r²SCAN predicts that NpRh₃ [#221] has a Np 6d contribution to N(E_F) in states per eV per Np atom of 0.37, a Np 5f contribution to N(E_F) in states per eV per Np atom of 1.12 and a Rh 4d contribution to N(E_F) in states per eV per Rh atom of 0.81. r²SCAN gives Yb₂Au [#62] an Yb 5d contribution to N(E_F) in states per eV per Yb atom of 0.68, an Yb 4f contribution to N(E_F) in states per eV per Yb atom of 0.57 and an Au 5d contribution to N(E_F) in states per eV per Au atom of 0.061. r²SCAN predicts that YScRuIr [#216] has an Y 4d contribution to N(E_F) in states per eV per Y atom of 0.34, a Sc 3d contribution to N(E_F) in states per eV per Sc atom of 0.31, a Ru 4d contribution to N(E_F) in states per eV per Ru atom of 0.42 and an Ir 5d contribution to N(E_F) in states per eV per Ir atom of 0.22. r²SCAN gives Ta3CoAl2N [Fd-3m] a Ta 5d contribution to N(E_F) in states per eV per Ta atom of 0.60, a Co 3d contribution to N(E_F) in states per eV per Co atom of 1.02, an Al 3p contribution to N(E_F) in states per eV per Al atom of 0.096 and a N 2p contribution to N(E_F) in states per eV per N atom of 0.11. r²SCAN gives Y2Ru3Ga5 [Ibam] an Y 4d contribution to N(E_F) in states per eV per Y atom of 0.62, a Ru 4d contribution to N(E_F) in states per eV per Ru atom of 0.81, a Ga 4s contribution to N(E_F) in states per eV per Ga atom of 0.035 and a Ga 4p contribution to N(E_F) in states per eV per Ga atom of 0.33. r2SCAN+rVV10 predicts that Bi₃Se₄ [#166] has a Bi 6s contribution to N(E_F) in states per eV per Bi atom of 0.011, a Bi 6p contribution to N(E_F) in states per eV per Bi atom of 0.57 and a Se 4p contribution to N(E_F) in states per eV per Se atom of 0.15. r²SCAN gives CaSi23 [Pm-3n] a Ca 3d contribution to N(E_F) in states per eV per Ca atom of 0.38 and a Si 3p contribution to N(E_F) in states per eV per Si atom of 0.17. r²SCAN gives CaCo₂AsN [#63] a Ca 3d contribution to N(E_F) in states per eV per Ca atom of 0.20, a Co 3d contribution to N(E_F) in states per eV per Co atom of 0.99, an As 4s contribution to N(E_F) in states per eV per As atom of 0.028, an As 4p contribution to N(E_F) in states per eV per As atom of 0.19 and a N 2p contribution to N(E_F) in states per eV per N atom of 0.51.